First-principles data

| crystal | case | theory | remark | result |
|---|---|---|---|---|
| c-boron nitride | Cu atom occupying a B lattice site, charge 0, spin 1, about C2v symmetry, nucleus: N with 4 B at 1.55 to 1.57 Å, 3.98 Å from the atom with the most spin, mean of 2 alike | r²SCAN on HSE06 geometries | in a test radical the isotropic part was over 25% off the all-electron value | isotropic ¹⁴N hyperfine coupling a 2.83 MHz; axial ¹⁴N hyperfine coupling b (A∥ = a + 2b) 0.95 MHz |
| (10-10) face of beta-Si3N4 carrying 4.5 NH2 and 4.5 NH groups per square nanometer | etch step (*N)2SiF2 + HF(g) + HF(g) → (*N)SiF3 + *NH + HF(g) (HF breaking the Si-N back bond, with a second HF as the proton's relay; once the site has reacted with 1 HF), 1.32 nm² cell | rev-vdW-DF2//r²SCAN+rVV10 | r2SCAN+rVV10 missed its lab check on barriers; a higher saddle may lie on the way; a proton is already shared or passed in the adsorbed state | activation barrier (from the adsorbed state) 2.02 eV |
| In-Ga-Zn oxide (amorphous, 2:1:3 metal atomic ratio) | Zn atom (bonded to 5 O; 3.49 Å from the defect) at interstitial H (charge +1; as a hydroxyl; nearest metals In at 2.5 Å, Zn at 2.6 Å, In at 2.6 Å, Zn at 2.7 Å and Zn at 2.8 Å) | LAK on r²SCAN geometries | such values missed their lab check; a learned potential made the glass | quadrupole coupling C_Q of ⁶⁷Zn 13.6 MHz |
| (V_O + N) near the interface of GaN(0001) with overlying HfO2 | 0.8 Å into the amorphous HfO2 from interface 1, the Ga face, (0001), of GaN against HfO2 | HISS | one site in one model; shallow levels aren't counted; includes a wider rearrangement of the stack; a more oxidized form may be more stable | stable charge with the Fermi level at the VBM of GaN 3 e; stable charge with the Fermi level at the CBM of GaN -1 e |